DFT results

With r²SCAN+SOC, we obtain for Sc3Sb2Se in Immm a formation energy per atom of -1.37 eV atom⁻¹. With r2SCAN, we obtain for Hg5S2Se2Te in R3m a formation energy per atom of -0.21 eV atom⁻¹.